{"formula": "ordered Ga0.5Al0.5As", "sg": "No. 156", "xc": "DFT (LDA)", "mean atomic volume [Å³/atom]": 22.2}
{"formula": "HgTe", "sg": "No. 216", "case": "+3% uniaxial strain along [111]", "xc": "rSCAN", "total energy per atom referenced to zero strain [meV/atom]": 5.086, "stress along the uniaxial loading direction (positive for tension) [GPa]": 1.577}
{"formula": "AuBiO4", "sg": "I-4", "xc": "mBEEF", "CBM effective mass [m₀]": 0.58}
{"formula": "Mg4ZnS2Se3", "sg": "No. 44", "xc": "hybrid DFT (HSE06)", "calculated band gap E_g [eV]": 3.61}
{"formula": "Ca2RuIrGaSi", "sg": "No. 25", "case": "+6.75% shear strain between [010] and [100]", "xc": "rev-vdW-DF2", "remark": "doubtful: the cell isn't fully relaxed", "density of states within about 0.2 eV of the Fermi energy [states/eV per atom]": 0.344, "total energy per atom referenced to zero strain [meV/atom]": 20.89, "τ [GPa]": 4.769}
{"formula": "TiMnTe4", "sg": "No. 164", "case": "+1.5% shear strain between [11-20] and [0001]", "xc": "HSE03", "magnetic moment [μ_B/atom]": 0.55}
{"formula": "L12 Mn3Ge", "sg": "Pm-3m", "case": "+2% biaxial strain in the (001) plane", "xc": "HSEsol", "remark": "doubtful; without LO-TO splitting", "ω_max(Γ) [1/cm]": 228}
{"formula": "TiAlSe", "sg": "P4/nmm", "case": "on the lattice of ZrAlSe", "xc": "hybrid DFT (HSE06)", "density of states within about 0.2 eV of the Fermi energy [states/eV per atom]": 0.553}
{"formula": "Ga5AlP6", "sg": "No. 156", "xc": "DFT-PBEsol", "lowest optical-branch frequency at the BZ center (negative for an imaginary mode) [1/cm]": 48.25, "mean κ_lat (T = 300 K) [W/(m K)]": 62.07, "in-plane (⊥ c) lattice thermal conductivity at 300 K [W/(m K)]": 71.02, "isotopically pure lattice thermal conductivity κ_pure at 300 K, averaged over x, y and z [W/(m K)]": 65.17}
{"formula": "Ca8Zn3Ag", "sg": "P422", "xc": "N12", "density of states within about 0.4 eV of the Fermi energy [states/eV per atom]": 0.902}
{"formula": "MgZnHfTiN4", "sg": "No. 10", "case": "+2.4% biaxial strain in the (001) plane, other dimensions held", "xc": "DFT (r2SCAN)", "remark": "doubtful", "mean clamped-ion dielectric constant": 9.654, "orientationally averaged refractive index in the long-wavelength limit": 3.107}
{"formula": "BeZn3S4", "sg": "No. 215", "xc": "PET-OMat-S+D3(BJ) (machine-learned potential)", "formation energy from the elements [eV/atom]": -0.93}